Compound & Space group & System & Method & Remark & Result \\
\hline
P2 Ru2 Y1 & I4/mmm & - & r2SCAN & - & V/N 15.6 Å^3/atom \\
HfOs & Pm-3m & (110) surface & PET-MAD, on structures that it relaxed and DFT didn't & on (110), nearest to Os & MLIP activation barrier Ea for dissociation of adsorbed N2 at MLIP-optimized geometries 0.53 eV; energy of the N2 dissociation transition state, optimised and evaluated with a machine-learned interatomic potential -0.77 eV; N2 dissociation final-state energy EFS (adjacent fragments, ML potential energies and geometries) -1.41 eV \\
Al1 F6 Ga1 & R-3 & - & r2SCAN & - & ΔEf -3.38 eV per atom \\
Sn4 Sr3 Te7 & R3 & - & r2SCAN+rVV10 & - & magnetic moment per atom 0.00 μB/atom \\
I1 Os2 Y2 & P-6m2 & - & r2SCAN & - & V/N 26.8 Å^3/atom \\
PbGeS3 & P21/c & - & r2SCAN+rVV10 & - & magnetic moment per atom 0.00 μB/atom \\
O3 Se5 W2 & Cc & - & r2SCAN+rVV10 & - & V/N 24.5 Å^3/atom \\
B2 Cd1 O6 Pb1 & R-3 & - & HSE06+D3 & - & ΔEf -1.79 eV per atom \\
threefold vacancy beside Ti in HfO2 at Δμ(O) = −4 eV & - & - & VASP (HSE06 single points, Freysoldt) & - & ionic relaxation energy for the first excess electron 1.13 eV; optical trap depth of the first electron 3.38 eV; Eb 0.456 eV \\
SiGe alloy (Ge fraction: 25%, dopant: Ga, doping level: 10^20.02/cm³, growth temperature: 900 °C) & - & - & HSE (25% exact exchange in Si, 33% in Ge) defect energies with mass action & in holes, at the solubility limit & log10 of the doping limit in cm⁻³ 19.91 \\
Ga5 Ni1 Sc1 & P4/mmm & - & r2SCAN & - & V/N 15.9 Å^3/atom \\
CsKS3 & Cmc21 & interstitial H & r2SCAN+rVV10, against HSE06's band edges & - & defect donor level below the conduction band edge 2.05 eV; interstitial hydrogen acceptor energy EA − EV 1.51 eV; depth of the deepest CTL from the closest band edge 0.99 eV \\